{"compound": "cubic CaGa6", "space_group": "Pm-3m, #221", "method": "LDA", "formation enthalpy [eV per atom]": 0.21}
{"compound": "hexagonal Cs2CO3", "space_group": "P63/mcm, #193", "method": "rSCAN", "formation enthalpy [eV per atom]": -1.78, "experiment": "Cs2CO3 (P21/c): formation enthalpy -1119 kJ/mol (298 K)"}
{"compound": "HfSnGe2O8", "space_group": "I-4", "method": "AM05", "remark": "doubtful: it includes the strain energy of another functional's geometry", "formation enthalpy [eV per atom]": -2.06}
{"compound": "HfWO5", "space_group": "Pmm2", "method": "r²SCAN", "remark": "doubtful: it includes the strain energy of another functional's geometry", "formation enthalpy [eV per atom]": -2.75}
{"compound": "orthorhombic HfTaTi2Si4", "space_group": "Pmmm, #47", "method": "WC", "remark": "doubtful: it includes the strain energy of another functional's geometry", "formation enthalpy [eV per atom]": -0.49}
{"compound": "cubic Ni2AuSn", "space_group": "Fm-3m, #225", "method": "GGA-PBEsol", "formation enthalpy [eV per atom]": -0.15}
{"compound": "monoclinic Ge4SSeTe2", "space_group": "Pm, #6", "method": "SCAN", "remark": "doubtful: it includes the strain energy of another functional's geometry", "formation enthalpy [eV per atom]": -0.08}
{"compound": "β-FeSe", "space_group": "P4/nmm, #129", "method": "rVV10", "remark": "not the ground state; doubtful", "formation enthalpy [eV per atom]": -0.19, "experiment": "formation enthalpy -69 kJ/mol (298 K)"}
{"compound": "HfZrTaN3", "space_group": "P21/m", "method": "LDA", "remark": "doubtful: it includes the strain energy of another functional's geometry", "formation enthalpy [eV per atom]": -1.88}
{"compound": "monoclinic Ge9Si2C5", "space_group": "Pm, #6", "method": "r2SCAN+rVV10", "remark": "doubtful: it relaxed to a cell whose proportions differ from the given one's by over 8%", "formation enthalpy [eV per atom]": 0.66}
{"compound": "orthorhombic MgZnO2", "space_group": "Imma, #74", "method": "optB88-vdW", "remark": "doubtful: it includes the strain energy of another functional's geometry", "formation enthalpy [eV per atom]": -2.38}
{"compound": "monoclinic ZrTiSe2Te2", "space_group": "P2/m, #10", "method": "PBE+D3(BJ)", "formation enthalpy [eV per atom]": -1.00}
{"compound": "tetragonal PtGeSi", "space_group": "I-4m2, #119", "method": "LDA", "remark": "doubtful: it includes the strain energy of another functional's geometry", "formation enthalpy [eV per atom]": -0.04}
{"compound": "ScGaAl2S6", "space_group": "R3", "method": "GGA-PBE", "formation enthalpy [eV per atom]": -1.10}
{"compound": "elpasolite Rb2NaAlF6", "space_group": "Fm-3m, #225", "method": "TPSS", "formation enthalpy [eV per atom]": -3.18}
{"compound": "ReSSe", "system": "ultrathin sheet", "method": "GGA-PBE", "formation enthalpy [eV per atom]": -0.16}
{"compound": "monoclinic NbMoAs4", "space_group": "Cm, #8", "method": "PET-MAD-S 1.6 (machine-learned potential)", "formation enthalpy [eV per atom]": -0.44}
{"compound": "tetragonal TiPtSiP", "space_group": "P4/nmm, #129", "method": "GGA-PBEsol", "formation enthalpy [eV per atom]": -0.59}
{"compound": "In3PAsSb", "space_group": "Cm", "method": "GGA-PBE", "formation enthalpy [eV per atom]": -0.18}
{"compound": "tetragonal YSc2AlN4", "space_group": "I4/mmm, #139", "method": "r2SCAN+D3(BJ)", "formation enthalpy [eV per atom]": -1.84}
{"compound": "CuPt-ordered Ga2SbAs", "method": "MACE-MPA-0 (machine-learned potential)", "formation enthalpy [eV per atom]": -0.22}
{"compound": "hexagonal Nb2S3Se", "space_group": "P-6m2, #187", "system": "P3m1 ordered phase, 15% dissimilar pairs", "method": "PBE+D3(BJ)", "formation enthalpy [eV per atom]": -1.08}
{"compound": "monoclinic Hg2WO4", "space_group": "C2/c, #15", "method": "GGA-PBEsol", "remark": "doubtful: it includes the strain energy of another functional's geometry", "formation enthalpy [eV per atom]": -1.41, "experiment": "Hg2WO4 (phase not stated): formation enthalpy -958 kJ/mol (298 K)"}
{"compound": "trigonal InGaAs2", "space_group": "P3m1, #156", "method": "PBEsol+SOC", "formation enthalpy [eV per atom]": -0.22}
{"compound": "hexagonal Ti3VO8", "space_group": "P63mc, #186", "method": "GGA-PBEsol", "formation enthalpy [eV per atom]": -2.84}
{"compound": "tetragonal TiVCr2C2", "space_group": "P4mm, #99", "method": "SevenNet-0 (machine-learned potential)", "formation enthalpy [eV per atom]": -0.52}
{"compound": "LiAlTi2O6", "space_group": "Pmm2", "method": "GGA-PBEsol", "formation enthalpy [eV per atom]": -2.76}
{"compound": "monoclinic Zr2TiN3", "space_group": "C2/m, #12", "system": "C2/m ordered phase, 44% dissimilar pairs", "method": "r²SCAN", "remark": "doubtful: it includes the strain energy of another functional's geometry", "formation enthalpy [eV per atom]": -1.94}
{"compound": "GaAl", "space_group": "R-3m", "method": "SevenNet-0 (machine-learned potential)", "formation enthalpy [eV per atom]": 0.01}
{"compound": "CsSrAl7Ge", "space_group": "P4mm", "method": "PET-OMat-S (machine-learned potential)", "formation enthalpy [eV per atom]": -0.07}
{"compound": "ZrNiSi4", "space_group": "R-3m", "method": "MACE-MPA-0 (machine-learned potential)", "formation enthalpy [eV per atom]": -0.38}
{"compound": "monoclinic Ge3S2Se", "space_group": "P2/m, #10", "method": "GGA-PBEsol", "formation enthalpy [eV per atom]": -0.27}